First-principles data

amorphous InGaZnO4, O atom (bonded to 1 In, 1 Ga and 1 Zn; 2.11 Å from the defect) at an O vacancy (charge +2; the missing O was bonded to 2 In and 2 Zn; nearest metals Zn at 2.2 Å, In at 2.4 Å, In at 2.4 Å, Ga at 3.0 Å and Zn at 3.5 Å); DFT (r2SCAN) (remark: such values missed their lab check; a learned potential made the glass; includes a lasting rearrangement of the glass); ¹⁷O C_Q: 3.55 MHz; quadrupolar asymmetry: 0.50